crystal; symmetry; theory; remark; ΔE_mix vs. C2 CsVOCl4 and C2 CsVOBr4 [meV/atom]
CsVOBr2Cl2; C2; mBEEF; doubtful: the cell and its end members may not have kept one structure; -0.363